| Formula | Symmetry | System | Functional | Remark | Result |
|---|---|---|---|---|---|
| TbCdSn2 | P4/mmm | - | r²SCAN, with the LDA for the positron | - | positron lifetime in the perfect crystal 177 ps |
| Sr3PdGe3 | C2/m | - | r²SCAN+rVV10 | - | volume 26 Å³/atom |
| RuPS | P2_1/c | - | r²SCAN | - | magnetic moment 0.0 μB/atom |
| CsCaP | P4/nmm | - | HSE | - | computed band gap 2.4 eV |
| C16 Zr2Ni | - | (312) slab, nonmagnetic calculation | r²SCAN | - | surface energy 1.9 J/m2 |
| Li2ZrO3 | C2/m | (001) slab | r²SCAN | - | ionization potential 5.1 eV |
| Li2Mn4N3 | P2_1/c | - | r²SCAN | - | shear modulus 69 GPa; Young's modulus 168 GPa |
| CF-type CaAl2O4 | - | - | r²SCAN | - | hole self-trapping energy 0.73 eV; depth of the self-trapped hole's level 2.08 eV |
| CuSn2As3 | Cc | (110) slab | RPBE | - | surface energy 0.4 J/m2 |
| SrAgP | P6_3/mmc | - | r²SCAN | another defect is cheaper | energy of the cheapest swap of two unlike atoms 3.80 eV |
| CuGa2O4 | I41/amd | - | r²SCAN+rVV10 | - | volume 10 Å³/atom |
| Ca2AuSi3 | Fmmm | (111) slab | r²SCAN | - | work function 3.5 eV |
| HfVGe | P4/nmm | (111) slab | GGA-PBEsol | - | work function 4.4 eV |
| RbFeBP2O8(OH) | P2_1/c | - | r²SCAN+U | - | bulk modulus 42 GPa |
| Mn5Fe5Si6 | Amm2 | (010) slab, slab: large | learned potential, on a structure that it relaxed and DFT didn't | - | adsorption energy of O by a learned potential, on a structure that it relaxed and DFT didn't -0.40 eV |
| Tb2NiBi4 | P-4m2 | - | r²SCAN+rVV10 | - | formation energy -0.6 eV/atom |